Computed values

With hybrid DFT (HSE06), we obtain for a V_Br (q = 0) center (5-fold site) in Na2SnBr4 (Cmmm) (28-atom cell) a calculated widest gap near the Fermi level of 1.674 eV, a calculated gap between filled and empty levels of 1.517 eV, a net spin moment of the cell of 1 μB and a largest spin moment on one atom of 0.389 μB.

With hybrid DFT (HSE06), we obtain for SrAl2Te4 (I422) a calculated widest gap near the Fermi level of 2.205 eV and a calculated gap between filled and empty levels of 2.205 eV.

Calculations on a 2D sheet of ordered W0.5Mo0.5S1.5Se0.5 (P2/m) (2 layers) with r²SCAN+D3(BJ) yield an electron affinity of 4.41 eV.

With MACE-MPA-0 (machine-learned potential), we obtain for a V_Ti (q = 0) center (site 1 of 2) in TaTi2Sn2Se10 (P3m1) (45-atom cell, from the pure elements) (remark: doubtful: it includes the strain energy of another functional's geometry) a formation energy of 4.28 eV.